Simulation summary

[r2SCAN+rVV10] glassy La2Hf2O7, reaction Hf-O + H2O → Hf-OH + H-O of one molecule with one Hf-O bond, in the reacted configuration of a chosen 2.27 Å Hf–O bond whose attacked Hf is bonded to 6 O and whose leaving O is bonded to 2 Hf and 2 La at 90°, 97° and 171° to it (remark: a learned potential made the glass; other bonds change too; the molecule falls apart with no barrier): Bader charge of the attacked Hf = 2.56 e, Bader charge of the leaving O = -1.38 e, Bader charge of the molecule's O = -1.34 e, Bader charge of the transferred H = 0.63 e
[r2SCAN+rVV10] amorphous HfSiO4, reaction Hf-O + CH3OH → Hf-OCH3 + H-O of one molecule with one Hf-O bond, at one 1.87 Å bond picked for a low product, with the attacked Hf bonded to 6 O, and the leaving O to 2 Hf at an angle of 149° to the bond, before the molecule comes (remark: a learned potential made the glass): Bader charge of the attacked Hf = 2.62 e, Bader charge of the leaving O = -1.22 e